When the Sb2TeS2 (100) surface (space group C2/m) is calculated with r²SCAN+rVV10, the surface energy is 0.18 J/m2.
We ran r²SCANh on BaMg2Al2N4 (space group Cm) and found that its magnetic moment is 0.00 μB/atom.